DFT results

- rhombohedral ordered TiAl0.5Ga0.5O3 [R3]: GGA-PBEsol ρ_calc 4.866 g/cm³, ⟨dNN⟩ 1.920 angstrom, cell length a 5.024 angstrom, c 13.51 angstrom, average distance from Ga to its 6 nearest neighbors 2.035 angstrom, average distance from Ti to its 6 nearest neighbors 2.038 angstrom
- tetragonal ordered CoNiAl1.5In0.5 [I4mm]: GGA-PBEsol ρ_calc 7.239 g/cm³, ⟨dNN⟩ 2.480 angstrom, cell length a 4.012 angstrom, c 12.29 angstrom, average distance from In to its 8 nearest neighbors 2.597 angstrom, average distance from Al to its 8 nearest neighbors 2.505 angstrom
- rhombohedral InGaAsBi [R3m]: GGA-PBEsol ρ_calc 6.461 g/cm³, ⟨dNN⟩ 2.625 angstrom, cell length a 4.407 angstrom, c 85.89 angstrom, average distance from As to its 4 nearest neighbors 2.610 angstrom
- hexagonal PdNiGe [P-62m]: GGA-PBEsol ρ_calc 9.948 g/cm³, ⟨dNN⟩ 2.478 angstrom, cell length a 6.843 angstrom, c 2.936 angstrom, average distance from Ni to its 13 nearest neighbors 2.716 angstrom [lab value: PdNiGe (PbFCl type, P4/nmm): density = 9.74 g/cm³ (X-ray density, X-ray diffraction)]